wurtzite AlN, Nᵢ–Sc_Al, charge +1, spin 1, about Cs symmetry, nucleus: Al with 4 N at 1.84 to 1.91 Å, 2.6 Å from the atom with the most spin, mean of 2 alike | DD-PBE0 on HSE06 geometries (remark: the isotropic part lacks core polarization) | isotropic ²⁷Al HFCC 27.2 MHz | axial part b of the aluminum-27 hyperfine interaction (A∥ = A_iso + 2b) 4.59 MHz
alpha-Al₂O₃, Zn_Al–Zn_Al, charge 0, spin 1, about Ci symmetry, nucleus: Al with 6 O at 1.84 to 2.00 Å, 1.85 Å from the atom with the most spin, mean of 2 alike | PBEsol on HSE06 geometries (remark: HSE06, which gave the structure, may spread the hole too far; the isotropic part lacks core polarization) | isotropic ²⁷Al HFCC -6.22 MHz | axial part b of the aluminum-27 hyperfine interaction (A∥ = A_iso + 2b) 0.37 MHz